Simulation summary

[Boltzmann equation in r2SCAN+U] cubic Ni(NO₃)₂ (Pa-3, No. 205), temperature: 300 (remark: without scattering by spins): isotropically averaged lattice contribution to the thermal conductivity at room temperature (DFT+U, r2SCAN functional) = 2.08 W/mK, smallest principal value of the lattice thermal conductivity tensor at room temperature from the Boltzmann transport equation with r²SCAN+U = 2.08 W/mK, ratio of κph along the most conductive direction to that along the least conductive (300 K, Boltzmann equation, r²SCAN+U) = 1.00
[Boltzmann equation in r2SCAN+U] NiPd3O4 (Pmna), temperature: 300 (remark: without scattering by spins): isotropically averaged lattice contribution to the thermal conductivity at room temperature (DFT+U, r2SCAN functional) = 35.7 W/mK, smallest principal value of the lattice thermal conductivity tensor at room temperature from the Boltzmann transport equation with r²SCAN+U = 30.76 W/mK, ratio of κph along the most conductive direction to that along the least conductive (300 K, Boltzmann equation, r²SCAN+U) = 1.33
[Boltzmann equation in r2SCAN+U] WMo3O6 (R3), temperature: 300 (remark: without scattering by spins): isotropically averaged lattice contribution to the thermal conductivity at room temperature (DFT+U, r2SCAN functional) = 18.8 W/mK, smallest principal value of the lattice thermal conductivity tensor at room temperature from the Boltzmann transport equation with r²SCAN+U = 14.21 W/mK, ratio of κph along the most conductive direction to that along the least conductive (300 K, Boltzmann equation, r²SCAN+U) = 1.97
[Boltzmann equation in r2SCAN+U] orthorhombic CuPtO₂ (Pmna, No. 53), temperature: 300 (remark: without scattering by spins): isotropically averaged lattice contribution to the thermal conductivity at room temperature (DFT+U, r2SCAN functional) = 51.0 W/mK, smallest principal value of the lattice thermal conductivity tensor at room temperature from the Boltzmann transport equation with r²SCAN+U = 41.83 W/mK, ratio of κph along the most conductive direction to that along the least conductive (300 K, Boltzmann equation, r²SCAN+U) = 1.35
[Boltzmann equation in r2SCAN+U] rhombohedral HgNiO₂ (R-3m, No. 166), temperature: 300 (remark: without scattering by spins): isotropically averaged lattice contribution to the thermal conductivity at room temperature (DFT+U, r2SCAN functional) = 21.4 W/mK, smallest principal value of the lattice thermal conductivity tensor at room temperature from the Boltzmann transport equation with r²SCAN+U = 17.24 W/mK, ratio of κph along the most conductive direction to that along the least conductive (300 K, Boltzmann equation, r²SCAN+U) = 1.72
[Boltzmann equation in r2SCAN+U] InMoO3 (R3c), temperature: 300 (remark: without scattering by spins): isotropically averaged lattice contribution to the thermal conductivity at room temperature (DFT+U, r2SCAN functional) = 19.0 W/mK, smallest principal value of the lattice thermal conductivity tensor at room temperature from the Boltzmann transport equation with r²SCAN+U = 18.95 W/mK, ratio of κph along the most conductive direction to that along the least conductive (300 K, Boltzmann equation, r²SCAN+U) = 1.00
[Boltzmann equation in r2SCAN+U] rhombohedral Mg₃Ni₂Mn₃O₈ (R-3m, No. 166), temperature: 300 (remark: without scattering by spins): isotropically averaged lattice contribution to the thermal conductivity at room temperature (DFT+U, r2SCAN functional) = 11.86 W/mK, smallest principal value of the lattice thermal conductivity tensor at room temperature from the Boltzmann transport equation with r²SCAN+U = 11.66 W/mK, ratio of κph along the most conductive direction to that along the least conductive (300 K, Boltzmann equation, r²SCAN+U) = 1.03
[Boltzmann equation in r2SCAN+U] hexagonal CuCo₂AuO₄ (P-6m2, No. 187), temperature: 300: isotropically averaged lattice contribution to the thermal conductivity at room temperature (DFT+U, r2SCAN functional) = 65.7 W/mK, smallest principal value of the lattice thermal conductivity tensor at room temperature from the Boltzmann transport equation with r²SCAN+U = 35.20 W/mK, ratio of κph along the most conductive direction to that along the least conductive (300 K, Boltzmann equation, r²SCAN+U) = 2.30, mean relative phonon linewidth at room temperature (BTE, r2SCAN+U) = 1.15 %, off-diagonal share of the phonon thermal conductivity at room temperature in an r2SCAN+U BTE calculation = 0.12 %
[Boltzmann equation in r2SCAN+U] monoclinic RbNiO₂ (C2/m, No. 12), temperature: 300 (remark: without scattering by spins): isotropically averaged lattice contribution to the thermal conductivity at room temperature (DFT+U, r2SCAN functional) = 5.27 W/mK, smallest principal value of the lattice thermal conductivity tensor at room temperature from the Boltzmann transport equation with r²SCAN+U = 1.30 W/mK, ratio of κph along the most conductive direction to that along the least conductive (300 K, Boltzmann equation, r²SCAN+U) = 9.48
[Boltzmann equation in r2SCAN+U] rhombohedral NiGe(BO₃)₂ (R-3, No. 148), temperature: 300 (remark: without scattering by spins): isotropically averaged lattice contribution to the thermal conductivity at room temperature (DFT+U, r2SCAN functional) = 21.2 W/mK, smallest principal value of the lattice thermal conductivity tensor at room temperature from the Boltzmann transport equation with r²SCAN+U = 17.07 W/mK, ratio of κph along the most conductive direction to that along the least conductive (300 K, Boltzmann equation, r²SCAN+U) = 1.36
[Boltzmann equation in r2SCAN+U] tetragonal CaThV₂O₈ (I-4, No. 82), temperature: 300: isotropically averaged lattice contribution to the thermal conductivity at room temperature (DFT+U, r2SCAN functional) = 2.32 W/mK, smallest principal value of the lattice thermal conductivity tensor at room temperature from the Boltzmann transport equation with r²SCAN+U = 2.09 W/mK, mean phonon Γ/ω (r2SCAN+U, 300 K) = 2.2 %
[Boltzmann equation in r2SCAN+U] monoclinic Cu₃GeO₄ (C2/m, No. 12), temperature: 300 (remark: without scattering by spins): isotropically averaged lattice contribution to the thermal conductivity at room temperature (DFT+U, r2SCAN functional) = 24.2 W/mK, smallest principal value of the lattice thermal conductivity tensor at room temperature from the Boltzmann transport equation with r²SCAN+U = 11.81 W/mK, ratio of κph along the most conductive direction to that along the least conductive (300 K, Boltzmann equation, r²SCAN+U) = 2.79
[Boltzmann equation in r2SCAN+U] rhombohedral MgZnNi₃O₈ (R-3m, No. 166), temperature: 300: isotropically averaged lattice contribution to the thermal conductivity at room temperature (DFT+U, r2SCAN functional) = 18.7 W/mK, smallest principal value of the lattice thermal conductivity tensor at room temperature from the Boltzmann transport equation with r²SCAN+U = 7.42 W/mK, ratio of κph along the most conductive direction to that along the least conductive (300 K, Boltzmann equation, r²SCAN+U) = 3.28, mean relative phonon linewidth at room temperature (BTE, r2SCAN+U) = 1.10 %, off-diagonal share of the phonon thermal conductivity at room temperature in an r2SCAN+U BTE calculation = 1.97 %
[Boltzmann equation in r2SCAN+U] orthorhombic CrWO₄ (Cmmm, No. 65), temperature: 300 (remark: without scattering by spins): isotropically averaged lattice contribution to the thermal conductivity at room temperature (DFT+U, r2SCAN functional) = 40.5 W/mK, smallest principal value of the lattice thermal conductivity tensor at room temperature from the Boltzmann transport equation with r²SCAN+U = 28.19 W/mK, ratio of κph along the most conductive direction to that along the least conductive (300 K, Boltzmann equation, r²SCAN+U) = 2.25
[Boltzmann equation in r2SCAN+U] Cu2BeO4 (I41/amd), temperature: 300: isotropically averaged lattice contribution to the thermal conductivity at room temperature (DFT+U, r2SCAN functional) = 38.7 W/mK, smallest principal value of the lattice thermal conductivity tensor at room temperature from the Boltzmann transport equation with r²SCAN+U = 10.23 W/mK, ratio of κph along the most conductive direction to that along the least conductive (300 K, Boltzmann equation, r²SCAN+U) = 5.17, mean relative phonon linewidth at room temperature (BTE, r2SCAN+U) = 0.75 %, off-diagonal share of the phonon thermal conductivity at room temperature in an r2SCAN+U BTE calculation = 1.79 %
[Boltzmann equation in r2SCAN+U] rhombohedral La₇Mo₇O₃₀ (R-3, No. 148), temperature: 300 (remark: without scattering by spins): isotropically averaged lattice contribution to the thermal conductivity at room temperature (DFT+U, r2SCAN functional) = 2.20 W/mK, smallest principal value of the lattice thermal conductivity tensor at room temperature from the Boltzmann transport equation with r²SCAN+U = 2.04 W/mK, ratio of κph along the most conductive direction to that along the least conductive (300 K, Boltzmann equation, r²SCAN+U) = 1.25
[Boltzmann equation in r2SCAN+U] cubic GeV₂O₄ (Fd-3m, No. 227), temperature: 300 (remark: without scattering by spins): isotropically averaged lattice contribution to the thermal conductivity at room temperature (DFT+U, r2SCAN functional) = 45.0 W/mK, smallest principal value of the lattice thermal conductivity tensor at room temperature from the Boltzmann transport equation with r²SCAN+U = 44.97 W/mK, ratio of κph along the most conductive direction to that along the least conductive (300 K, Boltzmann equation, r²SCAN+U) = 1.00
[Boltzmann equation in r2SCAN+U] CuRhO2 (P63/mmc), temperature: 300: isotropically averaged lattice contribution to the thermal conductivity at room temperature (DFT+U, r2SCAN functional) = 81.3 W/mK, smallest principal value of the lattice thermal conductivity tensor at room temperature from the Boltzmann transport equation with r²SCAN+U = 80.67 W/mK, ratio of κph along the most conductive direction to that along the least conductive (300 K, Boltzmann equation, r²SCAN+U) = 1.01, mean relative phonon linewidth at room temperature (BTE, r2SCAN+U) = 0.52 %, off-diagonal share of the phonon thermal conductivity at room temperature in an r2SCAN+U BTE calculation = 0.14 %
[Boltzmann equation in r2SCAN+U] orthorhombic Cu₃O₂ (Cmmm, No. 65), temperature: 300 (remark: without scattering by spins): isotropically averaged lattice contribution to the thermal conductivity at room temperature (DFT+U, r2SCAN functional) = 9.80 W/mK, smallest principal value of the lattice thermal conductivity tensor at room temperature from the Boltzmann transport equation with r²SCAN+U = 6.92 W/mK, ratio of κph along the most conductive direction to that along the least conductive (300 K, Boltzmann equation, r²SCAN+U) = 2.18
[Boltzmann equation in r2SCAN+U] tetragonal WBO₄ (I4₁/amd, No. 141), temperature: 300 (remark: without scattering by spins): isotropically averaged lattice contribution to the thermal conductivity at room temperature (DFT+U, r2SCAN functional) = 45.3 W/mK, smallest principal value of the lattice thermal conductivity tensor at room temperature from the Boltzmann transport equation with r²SCAN+U = 39.25 W/mK, ratio of κph along the most conductive direction to that along the least conductive (300 K, Boltzmann equation, r²SCAN+U) = 1.46
[Boltzmann equation in r2SCAN+U] LiNiCr(PO4)2 (Pmma), temperature: 300 (remark: without scattering by spins): isotropically averaged lattice contribution to the thermal conductivity at room temperature (DFT+U, r2SCAN functional) = 5.80 W/mK, smallest principal value of the lattice thermal conductivity tensor at room temperature from the Boltzmann transport equation with r²SCAN+U = 5.11 W/mK, ratio of κph along the most conductive direction to that along the least conductive (300 K, Boltzmann equation, r²SCAN+U) = 1.28
[Boltzmann equation in r2SCAN+U] monoclinic TlCuO (C2/c, No. 15), temperature: 300: isotropically averaged lattice contribution to the thermal conductivity at room temperature (DFT+U, r2SCAN functional) = 0.33 W/mK, smallest principal value of the lattice thermal conductivity tensor at room temperature from the Boltzmann transport equation with r²SCAN+U = 0.31 W/mK, ratio of κph along the most conductive direction to that along the least conductive (300 K, Boltzmann equation, r²SCAN+U) = 1.16, mean relative phonon linewidth at room temperature (BTE, r2SCAN+U) = 7.81 %, off-diagonal share of the phonon thermal conductivity at room temperature in an r2SCAN+U BTE calculation = 53.90 %
[Boltzmann equation in r2SCAN+U] orthorhombic CsCuO₂ (Cmcm, No. 63), temperature: 300: isotropically averaged lattice contribution to the thermal conductivity at room temperature (DFT+U, r2SCAN functional) = 4.66 W/mK, smallest principal value of the lattice thermal conductivity tensor at room temperature from the Boltzmann transport equation with r²SCAN+U = 1.11 W/mK, ratio of κph along the most conductive direction to that along the least conductive (300 K, Boltzmann equation, r²SCAN+U) = 10.50, mean relative phonon linewidth at room temperature (BTE, r2SCAN+U) = 3.95 %, off-diagonal share of the phonon thermal conductivity at room temperature in an r2SCAN+U BTE calculation = 6.16 %
[Boltzmann equation in r2SCAN+U] monoclinic PbCu₂O₂ (C2/c, No. 15), temperature: 300: isotropically averaged lattice contribution to the thermal conductivity at room temperature (DFT+U, r2SCAN functional) = 3.00 W/mK, smallest principal value of the lattice thermal conductivity tensor at room temperature from the Boltzmann transport equation with r²SCAN+U = 2.62 W/mK, ratio of κph along the most conductive direction to that along the least conductive (300 K, Boltzmann equation, r²SCAN+U) = 1.40, mean relative phonon linewidth at room temperature (BTE, r2SCAN+U) = 2.05 %, off-diagonal share of the phonon thermal conductivity at room temperature in an r2SCAN+U BTE calculation = 5.20 %
[Boltzmann equation in r2SCAN+U] Tl2Mo4O13 (P63), temperature: 300: isotropically averaged lattice contribution to the thermal conductivity at room temperature (DFT+U, r2SCAN functional) = 0.63 W/mK, smallest principal value of the lattice thermal conductivity tensor at room temperature from the Boltzmann transport equation with r²SCAN+U = 0.35 W/mK, ratio of κph along the most conductive direction to that along the least conductive (300 K, Boltzmann equation, r²SCAN+U) = 2.18, mean relative phonon linewidth at room temperature (BTE, r2SCAN+U) = 4.50 %, off-diagonal share of the phonon thermal conductivity at room temperature in an r2SCAN+U BTE calculation = 50.00 %
[Boltzmann equation in r2SCAN+U] monoclinic HfV₃O₈ (Pc, No. 7), temperature: 300 (remark: without scattering by spins): isotropically averaged lattice contribution to the thermal conductivity at room temperature (DFT+U, r2SCAN functional) = 3.50 W/mK, smallest principal value of the lattice thermal conductivity tensor at room temperature from the Boltzmann transport equation with r²SCAN+U = 2.83 W/mK, ratio of κph along the most conductive direction to that along the least conductive (300 K, Boltzmann equation, r²SCAN+U) = 1.53
[Boltzmann equation in r2SCAN+U] trigonal BaCu₁₄O₈ (P3₁21, No. 152), temperature: 300: isotropically averaged lattice contribution to the thermal conductivity at room temperature (DFT+U, r2SCAN functional) = 0.64 W/mK, smallest principal value of the lattice thermal conductivity tensor at room temperature from the Boltzmann transport equation with r²SCAN+U = 0.56 W/mK, ratio of κph along the most conductive direction to that along the least conductive (300 K, Boltzmann equation, r²SCAN+U) = 1.43, mean relative phonon linewidth at room temperature (BTE, r2SCAN+U) = 5.76 %, off-diagonal share of the phonon thermal conductivity at room temperature in an r2SCAN+U BTE calculation = 68.43 %
[Boltzmann equation in r2SCAN+U] orthorhombic Li₂ZnTiO₄ (Pmn2₁, No. 31), temperature: 300: isotropically averaged lattice contribution to the thermal conductivity at room temperature (DFT+U, r2SCAN functional) = 14.0 W/mK, smallest principal value of the lattice thermal conductivity tensor at room temperature from the Boltzmann transport equation with r²SCAN+U = 9.50 W/mK, ratio of κph along the most conductive direction to that along the least conductive (300 K, Boltzmann equation, r²SCAN+U) = 1.93, mean relative phonon linewidth at room temperature (BTE, r2SCAN+U) = 1.12 %, off-diagonal share of the phonon thermal conductivity at room temperature in an r2SCAN+U BTE calculation = 1.96 %
[Boltzmann equation in r2SCAN+U] monoclinic Ag₂NiGeO₄ (P2/m, No. 10), temperature: 300 (remark: without scattering by spins): isotropically averaged lattice contribution to the thermal conductivity at room temperature (DFT+U, r2SCAN functional) = 20.1 W/mK, smallest principal value of the lattice thermal conductivity tensor at room temperature from the Boltzmann transport equation with r²SCAN+U = 14.27 W/mK, ratio of κph along the most conductive direction to that along the least conductive (300 K, Boltzmann equation, r²SCAN+U) = 1.96
[Boltzmann equation in r2SCAN+U] monoclinic Ag₂Mg₂Fe(PO₄)₃ (C2/c, No. 15), temperature: 300 (remark: without scattering by spins): isotropically averaged lattice contribution to the thermal conductivity at room temperature (DFT+U, r2SCAN functional) = 1.74 W/mK, smallest principal value of the lattice thermal conductivity tensor at room temperature from the Boltzmann transport equation with r²SCAN+U = 1.22 W/mK, ratio of κph along the most conductive direction to that along the least conductive (300 K, Boltzmann equation, r²SCAN+U) = 1.73
[Boltzmann equation in r2SCAN+U] La2Cu2O5 (C2/c), temperature: 300 (remark: without scattering by spins): isotropically averaged lattice contribution to the thermal conductivity at room temperature (DFT+U, r2SCAN functional) = 1.85 W/mK
[Boltzmann equation in r2SCAN+U] rhombohedral Nd₇Mo₇O₃₀ (R-3, No. 148), temperature: 300 (remark: without scattering by spins): isotropically averaged lattice contribution to the thermal conductivity at room temperature (DFT+U, r2SCAN functional) = 1.80 W/mK, smallest principal value of the lattice thermal conductivity tensor at room temperature from the Boltzmann transport equation with r²SCAN+U = 1.79 W/mK, ratio of κph along the most conductive direction to that along the least conductive (300 K, Boltzmann equation, r²SCAN+U) = 1.03